compound	symmetry	case	theory	result
Cs2SnSe3	C2/m, monoclinic	-	GGA-PBE	E_f -0.9 eV per atom
NaEuYF6	P3	-	r2SCAN+U, with Eu²⁺ and U = 5 eV	r2SCAN+U band gap including 4f electrons 3.33 eV
CuBF5	P2_1, monoclinic	-	r²SCAN	ρ_calc 2.89 g/cm³; cohesive energy Ec 4.54 eV per atom
LiSr2AlO4	I-4, tetragonal	-	HSE	calculated band gap Eg 5.6 eV
KTl2PdCl5	P4/mmm	transition: Néel	PBE force theorem	θCW (magnetic force theorem) -95 K; spin-wave bandwidth (magnetic force theorem) 203 meV; speed of spin waves within the force-theorem approach 101.7 km s⁻¹
Te3I2	C2/m	-	r2SCAN+D4	atomic volume 38 Å3/atom
LiAlS2	R-3m, rhombohedral	-	HSE	calculated band gap Eg 3.5 eV
Zr3Co	Cmcm, orthorhombic	-	GGA-PBE	net magnetization 0.0 μB per atom
MgRhBi	Pnma	-	r²SCAN	net magnetization 0.0 μB per atom
Mn3FeSi6	P2	-	r²SCAN	atomic volume 13 Å3/atom
PbThO3	P21/m	-	r²SCAN	ρ_calc 9.25 g/cm³; E_compound − E_competing phases 78 meV/atom; cohesive energy Ec 6.39 eV per atom
cotunnite-type BaH2	-	-	r²SCAN	net magnetization 0.0 μB per atom